Formula & Space group & Theory & Result \\
\hline
orthorhombic La$_{2}$Co$_{2}$GaC & Immm, orthorhombic & r²SCAN & resistivity times mean free path along worst axis 31.7 ×10⁻¹⁶ Ω m² \\
tetragonal Pd$_{3}$CuIn$_{2}$ & P4/mmm, tetragonal & r²SCAN & formation energy -0.44 eV per atom \\
lacroixite (NaAl(PO$_{4}$)F) & - & HSE06 & calculated band gap 7.75 eV \\
monoclinic CaLa$_{5}$S$_{6}$ & C2/m, monoclinic & r2SCAN+rVV10 & elastic constant (C46) 28.9 GPa \\
rhombohedral Ba$_{4}$PuS$_{6}$ & R$\bar{3}$c, rhombohedral & r2SCAN+rVV10 & mean Bader basin volume (Ba) 27.5 Å³; mean Bader basin volume (Pu) 18.2 Å³; mean Bader basin volume (S) 32.6 Å³ \\
orthorhombic CuCoGaO$_{4}$ & Imma, orthorhombic & r2SCAN+U & formation energy -1.38 eV per atom \\
hexagonal Hf$_{3}$CoNi$_{2}$Al$_{3}$ & P$\bar{6}$2m, hexagonal & r²SCAN & wavelength (dip in reflectance) 440 nm; reflectance (dip in reflectance) 52 % \\
tetragonal NiRu$_{4}$Ir$_{4}$ & I4/mmm, tetragonal & r²SCAN & interband ε2 (0.5 eV) 264; interband ε2 (0.75 eV) 153; interband ε2 (1 eV) 109; interband ε2 (1.25 eV) 75; interband ε2 (1.5 eV) 59; interband ε2 (2 eV) 39 \\
tetragonal Rb$_{2}$MgCdBi$_{2}$ & P$\bar{4}$m2, tetragonal & r2SCAN+rVV10 & volume 35.2 Å³ per atom \\
Ni2In9 & P2/m & r²SCAN & reflectance (450 nm) 75 %; reflectance (550 nm) 74 %; reflectance (633 nm) 75 %; reflectance (650 nm) 75 % \\
monoclinic Rb$_{3}$YTh$_{2}$Te$_{6}$ & C2/m, monoclinic & r2SCAN+rVV10 & resistivity times mean free path along worst axis 118 ×10⁻¹⁶ Ω m² \\
monoclinic Ni$_{7}$Rh$_{3}$ & C2/m, monoclinic & r²SCAN & bulk modulus 225 GPa \\
tetragonal BeSiSb$_{2}$ & I$\bar{4}$2d, tetragonal & r2SCAN+rVV10 & hole mass (in the ab plane) 0.26 m_e; hole mass (along c) 0.27 m_e \\
monoclinic ZrTi$_{2}$Ni$_{3}$PdAs$_{4}$ & Pm, monoclinic & r²SCAN & resistivity times mean free path along worst axis 157 ×10⁻¹⁶ Ω m² \\
monoclinic Li$_{5}$TaO$_{5}$ & C2/c, monoclinic & r²SCAN & electrons per atom (filled shells, Ta 5d) 2.5; band centre from the valence band top (filled shells, Ta 5d) -3.24 eV; electrons per atom (filled shells, O 2p) 5.2; band centre from the valence band top (filled shells, O 2p) -1.81 eV \\
tetragonal SrTaIr$_{2}$Al & I$\bar{4}$m2, tetragonal & r²SCAN & mean interband ε2 from 800 to 2500 nm 31 \\